{"compound": "ScNbN2", "space_group": "P63/mmc", "system": "(10-12) surface", "method": "DFT (PBE)", "E_surf [J/m²]": 2.29}
{"compound": "RuPtAl2", "space_group": "P4/mmm, No. 123", "system": "(111) surface plane", "method": "the study of a molecule's splitting in DFT (r2SCAN, on a path from the gas that only a learned potential relaxed)", "remark": "on (111)", "dissociative adsorption barrier of gas-phase H2 (r2SCAN) [eV]": 0.00}
{"compound": "CaSn3", "space_group": "Pm-3m", "system": "compare: mixture", "method": "PBEsol against the same mixture", "ΔE vs. competing-phase mixture (PBEsol) [meV per atom]": -78}
{"compound": "KLiO", "space_group": "P4/nmm, No. 129", "method": "HSE06 hybrid DFT", "calculated energy gap [eV]": 4.83}
{"compound": "NiBe3Al2", "space_group": "R-3m, No. 166", "method": "r2SCAN meta-GGA", "calculated energy gap [eV]": 0.00}
{"compound": "875 °C-grown Ge with 10^20.2/cm³ Ga doping", "method": "VASP (PBEsol)", "remark": "in holes, at the solubility limit", "common logarithm of the doping limit per cubic centimetre": 20.94}
{"compound": "YNiGa2", "space_group": "Cmcm", "method": "r2SCAN meta-GGA", "calculated density [g/cm^3]": 6.96, "E_compound − E_competing phases [meV per atom]": 14, "E_coh per atom [eV/atom]": 4.31, "density of states at the Fermi energy [per eV per atom]": 0.36}
{"compound": "TlAsO2", "space_group": "C2/c", "method": "r2SCAN+rVV10", "calculated energy gap [eV]": 1.94}